Calculated properties

1. cubic Ir3Si [Pm-3m, #221], on the lattice of Ni3Si: DFT-LDA D(E) averaged from about 0.2 eV below to about 0.2 eV above E_F 0.687 states/eV per atom
2. orthorhombic ordered Ge0.5Sn0.5S0.5Te0.25Se0.25 [Pmm2, #25]: DFT (PBE) formation energy from the elements -0.23 eV/atom
3. monoclinic ordered HfSnS3.5Se0.5 [Cm, #8], +1% uniaxial strain along [001]: HSE06 hybrid DFT calculated minimum direct band gap 0.950 eV
4. CuGaSiO4 [Cc], +1.5% biaxial strain in the (001) plane: DFT (PBE) calculated energy band gap 0.80 eV
5. 2H-metallic silver, +1% uniaxial strain along [0001]: r2SCAN meta-GGA softest optical mode frequency at q = 0 (negative if unstable) 64.69 cm-1
6. FeGa4 [Im-3m]: DFT (PBE) (remark: doubtful) average volume per atom 17.3 Å3/atom
7. hcp Co [P63/mmc]: WC magnetization M 1.57 μB per atom [experimental value: saturation moment per atom = 1.715 μB (hexagonal, near 0 K)]
8. tetragonal ordered Si0.5Ge0.5 [I-4m2, #119]: PET-OMat-S (machine-learned potential) average volume per atom 17.4 Å3/atom
9. trigonal ordered Sn0.25Si0.75O2 [P3m1, #156]: DFT (PBEsol) (remark: doubtful) reciprocal of the direction-averaged inverse hole effective mass 2.084 m0
10. orthorhombic CaMgCo2Al8 [Cmmm, #65], +2% biaxial strain in the (001) plane: DFT (PBE) a 8.102 Å, lattice parameter b 14.49 Å, lattice parameter c 3.713 Å, density 3.033 g cm⁻³, average nearest-neighbor distance 2.542 Å, minimum distance from Co to its nearest neighbors 2.318 Å
11. orthorhombic Pb4Zr2Sb2O13 [Imm2, #44], at 6 GPa: r2SCAN meta-GGA average volume per atom 14.0 Å3/atom
12. tetragonal Co3Cu3Cd2N2 [P-4m2, #115], +0.8% biaxial strain in the (001) plane: DFT (PBE) D(E) averaged from about 0.2 eV below to about 0.2 eV above E_F 0.455 states/eV per atom, degree of spin polarisation around E_F -41.59 %, largest on-site spin moment 1.015 Bohr magnetons, energy difference ΔE with respect to the unstrained lattice 1.176 meV/atom, mean biaxial stress (tension positive) 2.001 GPa
13. TiS2 [P-3m1], -1.5% biaxial strain in the (0001) plane: PBE+D3(BJ) strain perpendicular to the (0001) plane 0.621 %
14. hexagonal AgInSb2 [P-6m2, #187]: DFT-LDA softest optical mode frequency at q = 0 (negative if unstable) 38.14 cm-1
15. hexagonal MoSSe [P-6m2, #187]: optB88-vdW calculated minimum direct band gap 0.999 eV
16. tetragonal La3FeAl2O9 [P4/mmm, #123], at 4 GPa: DFT (PBEsol) D(E) averaged from about 0.4 eV below to about 0.4 eV above E_F 0.181 states/eV per atom, degree of spin polarisation around E_F -59.20 %
17. orthorhombic W2MoO9 [Cmmm, #65]: PW91 formation energy from the elements -2.11 eV/atom
18. Cd3Zn3S4Se2 [P3m1], -1% biaxial strain in the (0001) plane: Stillinger-Weber (force field) energy difference ΔE with respect to the unstrained lattice 2.028 meV/atom, mean biaxial stress (tension positive) -1.413 GPa
19. ScAlO3 [R3c], +1.5% biaxial strain in the (0001) plane: DFT (PBEsol) calculated minimum direct band gap 4.709 eV
20. rhombohedral RhPt [R-3m, #166], -4.5% biaxial strain in the (10-10) plane: LDA (VWN) D(E) averaged from about 0.2 eV below to about 0.2 eV above E_F 1.446 states/eV per atom, average v_F 4.613 10⁵ m/s
21. HfZrW2O8 [C222]: DFT (PBEsol) average volume per atom 12.5 Å3/atom
22. monoclinic CdSnO2 [P2_1/m, #11], at 3 GPa: PBE+D3(BJ) (remark: doubtful: the gap is so narrow that the bands may be inverted) reciprocal of the direction-averaged inverse hole effective mass 0.747 m0
23. monoclinic ordered IrPdSi1.5Ge0.5 [Pm, #6]: PET-OMat-S (machine-learned potential) average volume per atom 15.1 Å3/atom
24. B8N7As [Fmm2]: rev-vdW-DF2 average volume per atom 10.0 Å3/atom